First-principles data

[DFT (PBE)] AlBN2 (space group P3m1), +2.4% uniaxial strain along [0001]: ΔE vs. the undeformed cell = 8.700 meV per atom, longitudinal stress in uniaxial tension (+) or compression (−) = 13.71 GPa